Q: What does HSE06 give for Rb2SmErS4 [P2/m] (remark: 4f levels left out)?
A: The theoretical band-gap energy is 3.1 eV.

Task: estimate the HSE06 result for ScZr2N3 [P-3m1].
Answer: theoretical band-gap energy 0.0 eV

Q: What does HSE06 give for TaF5 [Pnma]?
A: The theoretical band-gap energy is 7.9 eV.

Q: What does r2SCAN give for Ni12CuSn3 [P4/mmm]?
A: The theoretical band-gap energy is 0.0 eV.